Calculated properties

* 4H-SiC, Cr_{C} defect, 4H, C(k) site, charge state +1, 3 unpaired electrons, off-center Cr resembling an interstitial-vacancy pair, free-carrier scattering neglected, defect concentration 1×10²⁰ cm⁻³, directionally averaged: PBEsol (partly with r²SCAN force constants) + T-matrix and Boltzmann transport (remark: the same calculation in r2SCAN missed its lab check on dopants that give free carriers; the defect's scattering is probably a little low; leaves out scattering by the defect's spin or reorientation; from a small supercell, whose images affect the defect strongly) κL (300 K, defect IFC perturbation only) 149 W/mK
* beta-Ga2O3 [C2/m], C_{Ga} defect, Ga_tet site, net charge +1, C off-site in the optimized geometry, defect conc. 1E20/cm³, excluding free-carrier scattering, mean over directions: r²SCAN + T-matrix and Boltzmann transport (remark: this method missed its lab check on dopants that give free carriers) lattice thermal conductivity κL at 300 K in the mass-only approximation for defect scattering 17.9 W/mK
* GaInZnO4 [R3m], Ca_{Ga} defect, ordered structure, charge state -1, phonon-carrier scattering neglected, directionally averaged: r²SCAN + T-matrix and Boltzmann transport (remark: this method missed its lab check on dopants that give free carriers; the defect's scattering is probably a little low; the real, disordered material conducts heat much less well) lattice thermal conductivity at 300 K for a defect concentration of 1 × 10¹⁷ cm⁻³ 24.8 W/mK, lattice thermal conductivity at 300 K for a defect concentration of 1 × 10¹⁸ cm⁻³ 24.7 W/mK, κph (T = 300 K, n_def = 1 × 10¹⁹ cm⁻³) 24.4 W/mK, lattice heat conductivity for 1 × 10²⁰ defects per cubic centimetre at 300 K 22.1 W/mK, κ_lat(300 K) at a defect concentration of 1×10²¹ cm⁻³ 15.1 W/mK
* C [Fd-3m], Ni_{C} defect, defect density 1e20 cm-3, -1 charge state, 3 unpaired spins, electron-phonon scattering not included: r²SCAN + T-matrix and Boltzmann transport (remark: this method missed its lab check on dopants that give free carriers; leaves out scattering by the defect's spin or reorientation) lattice thermal conductivity κL at 300 K in the mass-only approximation for defect scattering 659 W/mK, κL (300 K, defect IFC perturbation only) 972 W/mK
* alpha-Al2O3, Ni_{i} defect, charge state +2, 2 unpaired electrons, free-carrier scattering neglected, defect concentration 1 × 10²⁰ cm⁻³, directionally averaged: r²SCAN + T-matrix and Boltzmann transport (remark: this method missed its lab check on dopants that give free carriers; the defect's scattering is probably a little low; leaves out scattering by the defect's spin or reorientation) lattice thermal conductivity at 300 K with defect scattering from force-constant changes only (defect mass neglected) 32.5 W/mK